First-principles data

- Cl6KMo in P21/m, No. 11: r²SCAN+U+rVV10 theoretical density 2.58 g/cc, energy above the lowest-energy combination of other phases 19 meV per atom
- phosphoryl nitride in Pca21, No. 29: r²SCAN+D4 atomic volume 11.7 Å³/atom
- CaNi2Si in R-3m: r²SCAN theoretical density 5.26 g/cc, energy above the lowest-energy combination of other phases 36 meV per atom, E_coh per atom 4.52 eV per atom, DOS at E_F 0.30 per eV per atom
- Co2Fe2O11Sr4 in Fmmm, No. 69: r²SCAN+U largest atomic magnetic moment 3.71 μ_B, spontaneous magnetization 0.00 T, energy gain of the FM state over the most stable alternative spin configuration -88 meV per magnetic atom